DFT results

a-HfO2 with an OH site density of 6.7 sites/nm², reaction O-H* + MoCl5 → O-MoCl4* + HCl at a full inhibitor layer of butanethiol (bound by BuSH + OH* → C4H9S* + H2O; 3.3 per nm²), 1.19 nm² cell, gas at 10 Pa | transition-state theory on rev-vdW-DF2//r2SCAN+rVV10 (remark: not checked against measurements; from a constrained structure, not a true saddle; one patch of a glass that a learned potential made; the products lie above the transition state; with estimated vibrations) | log10 of the forward rate constant from the adsorbed state (s⁻¹) at 400 °C 1.4
zincblende SiGe, Mn_{Si} defect, an ordered alloy, net spin 2 μB at charge +1 and 3 μB at charge 0 | HISS (remark: may be a broken-symmetry spin state; such values missed their lab check) | PL FWHM (0 K, electron capture, initial charge +1) 0.11 eV